Computed values

orthorhombic hafnium oxide HfO2 in Pca2_1, Ti_Hf–C_O complex, in its lowest form at each charge
functional: r²SCAN
remark: not checked against measurements
minimum eigenvalue of the elastic dipole tensor P(q = +2), electron chemical potential at the VBM (positive for a defect that expands the host): -6.0 eV
intermediate principal value of the elastic dipole tensor (positive = expansive) for charge state +2, Fermi level at the VBM: 0.8 eV
highest principal component of the elastic dipole tensor, P_max (charge state +2, Fermi level at the valence band maximum, positive for expansion of the host): 5.7 eV